MgScZr2 in Pmm2, neutral magnesium antisite on the scandium site, 32-atom supercell, elemental reference states | DFT-LDA (remark: doubtful: it includes the strain energy of another functional's geometry) | formation enthalpy: 0.26 eV
Mn3Ga2Al(100) in Cmmm, film 3.8 angstroms in thickness | PBEsol+DMFT | max. long-lived d moment (PM state): 3.601 Bohr magnetons | largest instantaneous d-electron local moment: 3.720 Bohr magnetons
NbAu4(101) in I4/mmm, film 5.7 angstroms in thickness | SOGGA | work function φ: 4.75 eV
Ru2Al3 in I4/mmm | OFR2 | DOS within ~0.4 eV of EF: 0.324 states/eV per atom